When the reaction SiHCl3(g) → SiCl3* + H* (dissociative adsorption) at two neighbouring top atoms (bare Si and bare Si) on otherwise H-terminated Si(111) (1.15 nm² cell) is calculated with transition-state theory on HSE06-D3(BJ)//r2SCAN+rVV10 (remark: r2SCAN+rVV10 missed its lab check on barriers), the log10 of the rate constant of crossing the barrier in s⁻¹ (from the adsorbed state, 800 °C) is 11.7 and the log10 of the rate constant of crossing the barrier in s⁻¹ (from the adsorbed state, 1000 °C) is 11.8.
We ran LDA on Mg/Ta co-substituted wurtzite AlN with cation-site fractions of 16.7% Mg and 8.33% Ta ((0001) film at +1% biaxial strain, one quasi-random Al36Mg8Ta4N48 cell, single domain) (remark: not checked against measurements) and found that its elastic constant C11 is 319 GPa, its elastic constant C12 is 128 GPa, its elastic constant C13 is 117 GPa, its elastic constant C33 is 239 GPa and its elastic constant C44 is 104 GPa.
We ran transition-state theory with Eckart tunneling on PW6B95-D3(BJ)//ωB97X-D3(BJ) on the gas-phase oxidative addition Ru(CO)4 + NH3 → RuH(NH2)(CO)4 (remark: the same calculation in ωB97M-V missed its lab check on rates; may be far slower at low pressure) and found that its log10 of the rate constant in cm³ molecule⁻¹ s⁻¹ (100 °C, high-pressure limit) is -26.7, its log10 of the rate constant in cm³ molecule⁻¹ s⁻¹ (200 °C, high-pressure limit) is -24.0, its log10 of the rate constant in cm³ molecule⁻¹ s⁻¹ (300 °C, high-pressure limit) is -22.1 and its log10 of the rate constant in cm³ molecule⁻¹ s⁻¹ (400 °C, high-pressure limit) is -20.7.
We ran RPBE on a 5-atom W cluster on Ag(111) (lowest form found, unreacted with the surface) (remark: the same calculation in r2SCAN+rVV10 missed its lab check; rests on an intact structure that is metastable against reacting with the surface) and found that its binding energy per atom against isolated adatoms (positive if bound) is 3.05 eV, its energy to detach one atom as an isolated adatom is 4.22 eV, its energy per atom relative to the bulk metal is 2.75 eV, its binding energy per atom against free atoms (positive if bound) is 4.90 eV and its energy to split into adsorbed clusters of 3 and 2 atoms is 4.19 eV.